Relaxed structures from a DFT study of a Si vacancy near the interface of Si3N4 on Si(111)

They can include metastable forms and reference structures, such as a clean host or a free molecule. Learned potentials proposed many of the starting structures, and made any amorphous part.

A periodic cell (H50N166Si343, charge +2), relaxed in HSE06:
559
Lattice="11.5491 13.3358 0 -11.5491 13.3358 0 -0.9832 0.6514 26.3475" pbc="T T T"
Si -4.117 6.498 0.449
Si -4.113 19.837 0.445
Si 1.606 3.389 0.481
Si -0.411 6.687 0.454
Si 1.612 16.723 0.493
Si -0.408 20.017 0.465
Si 3.61 6.925 0.553
Si 1.781 10.185 0.647
Si 3.609 20.258 0.566
Si 1.778 23.515 0.649
Si -5.863 10.204 0.714
Si 5.688 10.205 0.709
Si -0.324 13.65 0.724
Si 11.22 13.649 0.72
Si -6.266 16.934 0.69
Si 5.282 16.935 0.699
Si -8.064 13.52 0.762
Si 3.491 13.524 0.769
Si -2.231 10.235 0.924
Si -2.232 23.57 0.921
Si -2.206 3.386 0.991
Si -2.2 16.72 0.99
Si -4.061 13.516 1.14
Si 7.487 13.52 1.143
Si 1.64 5.69 1.157
Si -0.232 9 1.239
Si 1.64 19.021 1.185
Si -0.239 22.331 1.244
Si -4.073 8.849 1.389
Si 7.476 8.846 1.383
Si 3.684 9.101 1.443
Si -7.868 9.102 1.451
Si -9.979 12.394 1.483
Si -6.085 12.408 1.543
Si 1.575 12.398 1.488
Si 5.466 12.403 1.542
Si -8.064 15.72 1.544
Si -6.104 19.098 1.506
Si 5.443 19.098 1.522
Si -2.22 5.666 1.587
Si 3.489 15.722 1.566
Si -4.283 15.81 1.581
Si 7.262 15.813 1.601
Si -2.228 18.994 1.595
Si -0.225 2.412 1.706
Si -0.222 15.747 1.714
Si -2.114 12.423 1.792
Si 9.431 12.421 1.791
Si 1.639 5.705 3.632
Si -0.229 9.016 3.701
Si 1.661 19.027 3.667
Si -0.235 22.341 3.707
Si -4.106 8.985 3.791
Si 7.445 8.98 3.784
Si 3.634 9.057 3.803
Si 3.631 22.391 3.811
Si -2.209 5.721 3.923
Si -9.93 12.389 3.853
Si -6.069 12.406 3.885
Si 1.631 12.397 3.858
Si 5.483 12.411 3.882
Si -8.011 15.717 3.884
Si -4.149 15.749 3.912
Si 3.556 15.727 3.91
Si 7.382 15.757 3.937
Si -2.21 19.041 3.939
Si -6.039 19.093 3.864
Si 5.504 19.088 3.884
Si -0.255 2.38 4.014
Si -0.243 15.715 4.022
Si -2.12 12.39 4.073
Si 9.421 12.389 4.071
Si 1.694 7.905 4.523
Si 1.685 21.242 4.533
Si -0.238 4.63 4.635
Si 3.558 4.621 4.563
Si -2.15 7.957 4.617
Si 7.419 11.246 4.593
Si -7.983 11.28 4.608
Si -4.126 11.259 4.6
Si 3.572 11.273 4.606
Si 3.56 17.957 4.632
Si -2.163 21.275 4.623
Si -6.028 7.96 4.676
Si 5.52 7.956 4.667
Si -0.212 11.207 4.679
Si -9.889 14.588 4.728
Si -2.214 14.637 4.744
Si 1.673 14.593 4.742
Si 5.484 14.625 4.706
Si 9.324 14.638 4.741
Si -6.063 14.655 4.672
Si -4.166 17.936 4.713
Si -0.245 17.96 4.656
Si 7.412 17.963 4.708
Si -0.226 24.535 4.678
Si 3.461 4.653 6.907
Si 1.691 7.886 6.914
Si -7.946 11.302 6.947
Si 3.59 11.274 6.949
Si 1.689 21.253 6.925
Si -4.111 4.625 7.049
Si -0.259 4.629 6.995
Si -6.042 7.963 7.026
Si -2.184 7.958 6.978
Si 5.516 7.96 7.019
Si -4.159 11.307 6.972
Si -0.229 11.257 7.017
Si 7.407 11.274 6.967
Si -6.024 14.674 7.004
Si -4.199 17.863 7.049
Si -0.292 17.948 7.019
Si 3.571 17.942 7.017
Si -2.202 21.23 6.984
Si -0.252 24.581 7.015
Si -9.896 14.587 7.07
Si -2.194 14.606 7.092
Si 1.679 14.606 7.086
Si 5.508 14.623 7.054
Si 9.328 14.616 7.086
Si 1.703 10.128 7.718
Si -2.204 10.198 7.715
Si -2.222 23.479 7.711
Si 1.691 23.495 7.716
Si 1.652 3.477 7.849
Si -4.117 6.848 7.793
Si -0.239 6.836 7.762
Si 3.638 6.793 7.819
Si -6.055 10.2 7.804
Si 5.496 10.189 7.801
Si -7.928 13.534 7.796
Si -0.247 13.498 7.846
Si 3.61 13.469 7.801
Si -4.172 20.101 7.805
Si 3.596 20.149 7.804
Si -0.246 20.162 7.765
Si -0.284 26.827 7.836
Si -2.189 3.492 7.863
Si -4.145 13.548 7.887
Si 7.401 13.485 7.865
Si -2.246 16.804 7.886
Si 1.632 16.841 7.857
Si 5.524 16.846 7.863
Si -2.204 10.18 10.036
Si 1.687 10.172 10.041
Si -2.202 23.508 10.031
Si 1.688 23.503 10.036
Si -4.139 6.827 10.141
Si -0.246 6.822 10.107
Si -7.91 13.425 10.126
Si 3.63 13.461 10.132
Si -4.12 20.153 10.149
Si -0.23 20.15 10.111
Si -2.21 3.477 10.239
Si 1.615 3.542 10.222
Si 3.611 6.778 10.185
Si -6.056 10.179 10.166
Si 5.494 10.186 10.163
Si -11.81 13.544 10.203
Si -0.252 13.546 10.215
Si 5.565 16.846 10.248
Si 1.642 16.853 10.232
Si 3.623 20.116 10.173
Si -4.156 13.473 10.278
Si 7.397 13.48 10.258
Si -2.201 16.815 10.26
Si -0.255 9.08 10.718
Si -0.256 22.41 10.715
Si 3.56 9.025 10.844
Si -4.103 9.062 10.842
Si -7.996 15.662 10.773
Si 3.611 15.692 10.836
Si -6.002 16.817 10.753
Si -4.106 22.399 10.837
Si 3.557 22.354 10.842
Si -2.198 5.736 10.873
Si -9.865 12.381 10.866
Si -2.169 12.364 10.891
Si 1.697 12.389 10.88
Si 9.369 12.362 10.882
Si -2.184 19.071 10.89
Si 1.667 5.766 11.024
Si 1.683 19.087 11.019
Si -0.29 2.432 11.119
Si -6.071 12.346 11.13
Si 5.473 12.361 11.117
Si -0.271 15.768 11.133
Si 5.547 19.058 11.112
Si 7.443 15.68 11.165
Si -6.001 19.128 11.172
Si -4.029 15.632 11.262
Si -0.285 9.084 13.005
Si -0.274 22.423 13.003
Si -7.88 15.727 13.108
Si 3.615 15.694 13.134
Si -2.197 5.804 13.192
Si 3.472 9.047 13.159
Si -4.154 9.081 13.159
Si -2.169 12.35 13.214
Si 9.384 12.35 13.203
Si -9.869 12.45 13.199
Si 1.671 12.452 13.216
Si -2.185 19.143 13.207
Si -4.142 22.424 13.154
Si 3.475 22.38 13.154
Si 1.768 5.814 13.408
Si 1.777 19.144 13.407
Si -0.284 2.58 13.556
Si -6.148 12.314 13.562
Si 5.401 12.324 13.553
Si 7.478 15.643 13.642
Si -0.286 15.909 13.57
Si -5.939 19.096 13.621
Si 5.597 19.073 13.558
Si -4.035 15.629 13.712
Si -2.185 8.045 13.878
Si -0.198 11.256 13.895
Si -2.177 21.389 13.88
Si -0.197 24.597 13.888
Si -6.115 8.094 14.006
Si 5.445 8.126 14.014
Si -4.095 11.247 14.02
Si 7.453 11.257 14.012
Si -9.86 14.706 13.992
Si 1.683 14.703 14.033
Si 1.523 8.073 14.081
Si -7.9 17.842 14.095
Si 3.649 17.82 14.093
Si 1.528 21.403 14.08
Si -0.258 5.042 14.212
Si -8.159 11.119 14.177
Si 3.39 11.126 14.178
Si -0.246 18.373 14.221
Si -3.912 4.654 14.341
Si -1.986 14.394 14.324
Si 9.545 14.4 14.301
Si -6.199 14.546 14.349
Si 5.329 14.555 14.344
Si -3.893 17.993 14.365
H -3.917 11.054 15.489
H 7.641 11.052 15.479
N -1.873 8.219 15.593
N -6.161 8.71 15.621
N 5.408 8.749 15.622
N 0.15 11.223 15.629
N -1.869 21.559 15.594
N 0.152 24.565 15.62
N -9.551 14.775 15.693
N 1.973 14.78 15.737
N -8.011 17.212 15.682
N 3.537 17.216 15.692
N -0.549 5.873 15.817
N 1.032 8.434 15.795
N -8.547 10.457 15.812
N 3.002 10.456 15.813
H -4.454 15.476 15.814
H 7.104 15.474 15.8
N -0.542 19.209 15.826
N 1.033 21.773 15.793
N -1.692 13.574 15.87
N 9.847 13.58 15.855
N -3.454 4.8 16.03
H -2.191 9.106 15.97
N -3.441 18.139 16.049
H -2.183 22.447 15.972
N -6.745 14.575 16.064
N 4.795 14.575 16.068
H -5.404 8.375 16.211
H 6.19 8.454 16.2
Si -0.428 7.619 16.317
Si 1.33 10.108 16.325
H -9.956 14.075 16.32
Si -8.185 15.577 16.303
Si 3.355 15.579 16.312
Si -0.423 20.956 16.318
Si 1.328 23.447 16.321
H 1.542 14.118 16.384
Si -1.835 5.01 16.644
Si -7.244 9.577 16.633
Si 4.306 9.588 16.637
H -0.286 3.203 16.695
Si -0.576 12.389 16.676
H -0.279 16.525 16.701
Si -1.818 18.344 16.66
Si -0.579 25.734 16.663
N -4.374 15.578 16.822
N 7.173 15.576 16.809
N -1.267 3.393 16.853
N -1.258 16.724 16.865
Si -2.777 13.358 17.21
Si 8.768 13.364 17.201
N -4.5 13.01 17.274
N 7.047 13.011 17.274
Si -4.432 17.273 17.272
Si 7.112 17.27 17.261
Si -7.515 17.726 17.279
Si 4.034 17.729 17.284
Si -5.591 14.486 17.389
Si 5.954 14.488 17.382
H 3.24 7.632 17.509
H -3.36 7.896 17.537
N -5.909 17.945 17.488
N 5.64 17.944 17.499
H 3.239 20.965 17.515
H -3.353 21.214 17.538
H -8.026 12.416 17.579
H 3.524 12.428 17.588
H 2.006 5.433 17.67
N -6.326 10.574 17.684
N 5.224 10.577 17.691
N -1.875 11.905 17.675
N -10.881 13.059 17.713
N 0.657 13.054 17.735
H 2.007 18.77 17.675
N -1.873 25.247 17.668
N 3.672 8.508 17.788
N 3.666 21.844 17.793
N -8.279 16.205 17.881
N 3.269 16.21 17.891
N 2.945 5.525 18.034
N -0.705 8.161 18.043
N 0.995 10.403 18.022
Si -4.932 11.505 18.047
Si 6.619 11.509 18.05
N 2.946 18.866 18.041
N -0.702 21.498 18.043
N 0.99 23.744 18.017
N -1.978 5.821 18.155
H -11.208 13.903 18.175
H 0.31 13.882 18.211
N -1.962 19.151 18.172
Si -1.903 2.716 18.285
Si -1.898 16.048 18.297
Si -2.273 7.446 18.398
N -2.157 14.374 18.442
N 9.391 14.378 18.434
Si -2.265 20.777 18.404
N -3.695 10.362 18.535
N 7.857 10.363 18.531
N -8.325 12.154 18.511
N 3.225 12.155 18.517
N -3.371 3.616 18.639
N -3.367 16.95 18.647
Si -9.99 11.938 18.707
Si 1.561 11.934 18.716
H -1.514 5.372 18.936
Si 0.09 9.341 19.041
N -6.412 14.767 19.015
N 5.138 14.768 19.016
H -1.498 18.706 18.955
Si 0.092 22.679 19.039
Si -2.304 11.213 19.147
Si -2.3 24.553 19.141
H 0.143 3.531 19.159
Si -7.093 11.156 19.184
Si 4.458 11.159 19.19
H 0.153 16.85 19.171
Si -7.108 8.383 19.304
Si 4.445 8.384 19.301
N -0.595 2.896 19.428
N -5.417 8.116 19.375
Si -7.78 15.892 19.45
N -0.593 16.225 19.442
N -5.413 21.451 19.374
N -5.658 12.066 19.488
N 5.894 12.066 19.494
H -4.215 14.415 19.543
H 7.335 14.418 19.543
Si 3.771 15.894 19.455
Si 3.085 5.577 19.745
Si -4.201 9.254 19.682
Si -4.197 22.59 19.679
Si 3.084 18.914 19.751
Si -2.857 14.002 19.95
Si 8.694 14.004 19.943
H -9.905 15.075 19.92
H 1.654 15.058 19.927
N -3.071 7.781 19.995
N -1.201 10.154 20.009
N -3.067 21.117 19.996
N -1.2 23.492 20.006
N 3.711 7.127 20.144
Si -3.756 4.176 20.174
Si -5.963 13.582 20.172
Si 5.586 13.584 20.173
Si -3.75 17.512 20.182
N 3.71 20.464 20.152
N -4.937 5.415 20.294
N -7.421 9.814 20.269
N 4.129 9.812 20.268
N -2.953 12.327 20.32
N 8.599 12.329 20.315
N -7.475 17.496 20.264
N 4.071 17.498 20.272
N -4.933 18.75 20.291
N 1.189 22.338 20.35
N 1.187 8.999 20.352
N -10.04 11.965 20.44
N 1.511 11.963 20.448
N 1.535 6.105 20.535
Si -4.716 7.015 20.474
N -9.101 15.322 20.491
N 2.452 15.319 20.498
N 1.533 19.443 20.541
Si -4.713 20.351 20.472
Si 2.208 7.688 20.828
H -2.466 7.885 20.815
Si 2.206 21.026 20.832
H -2.465 21.223 20.818
N -2.262 4.523 20.932
N -2.257 17.858 20.938
Si -1.174 3.157 21.001
Si -1.171 16.49 21.014
N -4.343 9.934 21.218
N 7.209 9.934 21.215
N -2.376 15.152 21.159
N 9.175 15.154 21.154
N -4.772 16.573 21.231
N 6.776 16.573 21.229
Si -6.036 17.749 21.22
Si 5.512 17.749 21.224
N -7.174 12.956 21.264
N 4.376 12.956 21.267
Si 1.365 10.482 21.373
Si 1.363 23.821 21.369
Si -8.779 12.512 21.614
Si 2.772 12.509 21.621
N -4.976 13.99 21.568
N 6.576 13.99 21.568
Si -3.805 11.545 21.716
Si 7.744 11.547 21.71
N 0.333 3.914 21.783
Si -1.335 10.099 21.786
N 0.337 17.251 21.791
Si -1.334 23.436 21.783
Si 0.666 5.574 21.9
Si 0.669 18.911 21.907
Si 3.769 9.647 22.034
Si -7.782 9.65 22.034
Si -3.935 15.297 21.973
Si 7.615 15.298 21.97
N -5.017 7.355 22.146
N -5.012 20.689 22.145
Si -9.469 15.3 22.203
Si 2.084 15.298 22.209
N -8.808 10.938 22.334
N 2.743 10.934 22.338
N 2.724 8.261 22.376
N 2.721 21.601 22.38
Si -2.115 5.038 22.521
N -0.837 6.207 22.521
Si -4.946 8.977 22.546
N 0.15 10.432 22.519
Si -2.111 18.373 22.526
N -0.835 19.543 22.53
Si -4.942 22.312 22.544
N 0.15 23.769 22.517
N -2.425 11.165 22.603
Si -6.057 13.138 22.57
Si 5.495 13.139 22.571
N -2.425 24.502 22.599
N -1.938 8.697 22.758
N -9.119 13.682 22.762
N 2.433 13.679 22.769
N -1.936 22.033 22.759
N -6.351 18.319 22.868
N 5.197 18.319 22.872
N -5.015 11.892 23.006
N 6.535 11.89 23.003
H 2.601 5.483 23.11
N 5.082 9.55 23.062
N -6.47 9.554 23.065
H 2.605 18.824 23.115
N -10.942 15.261 23.185
N 0.611 15.261 23.192
N -8.212 16.031 23.25
N -3.487 5.511 23.319
N 1.682 5.884 23.283
N 3.34 16.03 23.255
N -3.484 18.845 23.321
N 1.685 19.223 23.289
N -1.596 3.615 23.402
Si -5.085 6.111 23.386
N -1.593 16.945 23.4
Si -5.082 19.445 23.384
Si 0.1 3.527 23.484
Si 0.105 16.863 23.491
Si -1.066 7.475 23.649
N -3.736 15.242 23.671
N 7.814 15.244 23.668
Si -1.066 20.812 23.655
Si 1.968 7.543 23.77
Si -2.644 9.92 23.789
Si 1.968 20.882 23.776
Si -2.643 23.258 23.787
N -6.584 13.908 24.012
N 4.97 13.908 24.014
Si -8.247 14.415 24.022
Si 3.305 14.415 24.028
Si -7.146 17.187 23.998
Si 4.402 17.188 24.004
N 0.422 8.206 24.139
N -4.262 9.535 24.08
Si -5.602 10.656 24.069
Si 5.949 10.655 24.065
N 0.422 21.545 24.142
N -4.26 22.87 24.078
Si 0.186 9.941 24.175
Si 0.185 23.279 24.175
Si -2.422 2.672 24.583
Si -5.189 14.861 24.559
Si 6.362 14.865 24.56
Si -2.418 16.004 24.584
N -1.381 10.165 24.913
Si -10.957 15.049 24.891
Si 0.597 15.051 24.898
N -5.944 16.319 24.883
N 5.606 16.321 24.886
N -1.381 23.505 24.912
Si -3.191 5.701 24.998
H 3.894 7.994 24.955
H -9.53 11.193 24.963
H 2.016 11.199 24.956
Si -3.189 19.036 25
H 3.893 21.321 24.968
N -1.866 6.874 25.128
N -1.866 20.208 25.137
N 0.634 3.49 25.157
N -4.81 6.45 25.153
N 2.962 7.65 25.165
H -6.605 12.251 25.216
H 4.949 12.251 25.214
N 0.635 16.827 25.165
H -5.254 16.995 25.206
H 6.292 16.996 25.218
N -4.809 19.783 25.152
N 2.958 20.988 25.175
N -1.192 1.473 25.348
N 1.129 10.828 25.265
H -1.418 11.102 25.295
H -8.164 18.91 25.311
H 3.378 18.906 25.319
N 1.128 24.163 25.267
H -1.418 24.441 25.295
N -6.48 11.252 25.384
N 5.07 11.251 25.379
N -9.386 14.327 25.377
N 2.167 14.33 25.384
N -1.19 14.809 25.352
N -7.666 18.032 25.385
N 3.883 18.031 25.392
N -3.004 4.038 25.595
H -3.895 13.307 25.599
H 7.661 13.32 25.603
N -2.999 17.372 25.594
H -3.41 11.272 25.837
H 8.137 11.271 25.834
N -4.479 14.09 25.86
N 7.077 14.103 25.863
